Calculated properties

MgZnO2(Pmc21):Mo_Zn 6.25%, 1.3×10²¹ cm⁻³ (ordered alloy, periodic array of neutral dopants, at the undoped r2SCAN lattice, site symmetry 1, no spin-orbit coupling) was studied in TASK on r2SCAN geometries (remark: not checked against measurements; another form is close in energy, and other methods may prefer it), where its centroid of the minority-spin Mo d resonance in the conduction band, measured from the valence band maximum equals 6.48 eV, its bottom of the minority-spin Mo d level in the conduction band above the valence band edge equals 6.09 eV, its E_top of the minority-spin Mo d conduction-band level − E_VBM equals 7.16 eV, its occupation of the minority-spin Mo d state in the CB equals 0.0 % and its share on Mo of the minority-spin Mo d level in the conduction band equals 64 %.
Within B3LYP-D4/C-PCM, the first intermediate in the aqueous cleavage of the Si-O bond of Si(OSi(OH)3)2(OH)-OSi(OH)3 (a cluster model of SiO2) by H3PO4 (3 further explicit waters, etchant at 1 mol/L, associative path; at this point: adduct) is found to have a d(Si–O) for the bond to the leaving group of 1.664 Å.
Within rev-vdW-DF2, additional O atom adsorbed on the Si-terminated (112) surface of tetragonal WSi2 carrying 9.6 preadsorbed O per nm² (lateral cell area: 1.24 nm²) (remark: this method missed its lab check on clean surfaces; the surface itself rearranges; the layer rearranges into a lower form than its reference; the layer has a lower arrangement that the search missed; the search may have missed a lower arrangement of the layer; may include a further rebuilding of the surface) is found to have a ΔE_form (ref. H2O(g) and H2(g)) of -1.51 eV.
the reaction Cu(hfac)(cod)* → Cu(hfac)* + cod* on Al-terminated θ-CuAl2(001) precovered with 13.7 H per nm² (1.83 nm² cell, cod: 1,5-cyclooctadiene, hfac: hexafluoroacetylacetonate) was studied in harmonic transition-state theory on rev-vdW-DF2 (remark: this method missed its lab check on clean surfaces' barriers; the surface itself rearranges; the layer rearranges into a higher form than its reference, and a lower one may exist; an adsorbed state may be short-lived; it may split as it lands; the barrier may be too high, as the path starts above the reactants' lowest state; may include a further rebuilding of the surface; the path may rise further; only an estimate, as no saddle converged; may be too fast, as any rise to the separated fragments isn't counted; further bonds break past the saddle), where its log10 of the rate constant of the forward reaction in s⁻¹ at 200 °C equals 1.4, its log10 of the rate constant of the forward reaction in s⁻¹ at 300 °C equals 3.4 and its log10 of the rate constant of the forward reaction in s⁻¹ at 400 °C equals 4.8.
an O vacancy near the interface of amorphous Al2O3 on monolayer MoS2 (1.5 Å into the amorphous Al2O3 from interface 1, at a site bonded to 3 Al, Fermi level at the VBM of monolayer MoS2, against O2 molecules) was studied in HSE06+D3(BJ) (remark: one site in one model; a charge may be bound only by the small cell; not checked against measurements), where its defect formation energy in charge state +1 equals 4.05 eV.
An aluminum–fluorine defect pair (AlSi–FO) in hafnon (hafnium(IV) silicate) (charge -1, spin 1/2, about Cs symmetry, nucleus: Si with 4 O at 1.60 to 1.63 Å, 3.64 Å from the atom with the most spin, mean of 2 alike) was studied in DD-PBE0 on HSE06 geometries (remark: this charge is never the stable one; the isotropic part lacks core polarization), where its ²⁹Si Fermi contact term equals -0.68 MHz and its A_dip(²⁹Si) (A∥ = A_iso + 2A_dip) equals -0.94 MHz.
TaO(OH)2-NHTaO(OH)2 + HO2⁻ in water, Ta-N cleavage with the O-O bond of HO2⁻ preserved (cluster model of the oxidized surface of a nitride of Ta) (explicit solvation by 3 further H2O, 1 mol dm⁻³ etchant, mechanism in which the metal first coordinates the new ligand) was studied in ωB97M-V/SMD//B3LYP-D4 (remark: this method missed its lab check; in ωB97M-V/SMD it lies below a neighboring minimum, so is no barrier from that side; includes the metal's uptake of water; the metal may hold too few waters; forms with a further bridge, which can be much lower, were left out), where its Gibbs energy ΔG of transition state 3 (hydrogen transfer step) with respect to infinitely separated reactants at 25 °C equals -193.6 kJ/mol.
the P21/c monoclinic phase of Hf0.5Zr0.5O2 with Ho dopants at 12.5% of cation sites and charge-neutralizing O vacancies at 3.12% of sites (no applied stress, one SQS realization with cell contents Hf14Zr14Ho4O62) was studied in DFT (r2SCAN) (remark: not checked against measurements), where its mean high-frequency relative permittivity equals 4.57.